First-principles data

Sn2Ge2STeSe2 [Pm] was studied in PBE0 (remark: doubtful: it includes the strain energy of another functional's geometry), where its formation energy referenced to the Pm phases of Sn2Ge2SSe3 and Sn2Ge2STe3 equals -3.704 meV/atom.